* amorphous-phase InGaZnO$_{4}$, O atom (bonded to 2 In, 1 Ga and 1 Zn; to 1 In, 1 Ga and 1 Zn without the defect; 3.63 Å from the defect) at an O vacancy (charge +2; the missing O was bonded to 1 In and 3 Zn; nearest metals Zn at 2.0 Å, In at 2.2 Å, Zn at 2.4 Å, Zn at 2.7 Å and Zn at 3.3 Å): HSE06 on r2SCAN geometries (remark: such values missed their lab check; a learned potential made the glass; includes a lasting rearrangement of the glass) ¹⁷O QCC (C_Q) -3.30 MHz